Computed values

Zn$_{6}$S$_{5}$Se (#157)
functional: r²SCAN
density: 4.357 g/cc
average nearest-neighbour interatomic distance: 2.341 Å
lattice parameter along the a axis: 6.645 Å
c lattice constant: 6.295 Å
average distance from the Zn site to its 4 nearest neighbors: 2.354 Å

LaAlRu$_{2}$O$_{6}$ (#146)
functional: r²SCAN
density: 6.927 g/cc
average nearest-neighbour interatomic distance: 1.970 Å
lattice parameter along the a axis: 5.353 Å
c lattice constant: 13.45 Å
average distance from the Al site to its 6 nearest neighbors: 1.912 Å